BiAg2Pd5 (space group #12), neutral Pd_Bi, 32-atom supercell
functional: DFT (r2SCAN)
mean outward shift of the defect site's first shell of neighbours: -0.050 Å
largest shift of a host atom: 0.085 Å